## AlLiO6Si2 in C2/c
GGA-PBE results
bulk modulus: 130 GPa
observed: bulk modulus 123.5 GPa (spodumene, single crystal, 298 K, adiabatic)

## 2H-LiS2Ta
r²SCAN results
volume: 16 Å³/atom

## CsKMn3S4 in C2/m
r²SCAN results
formation energy: -1.3 eV/atom

## Ca2PdBe3 in P63/mmc
r²SCAN results
formation energy: -0.1 eV/atom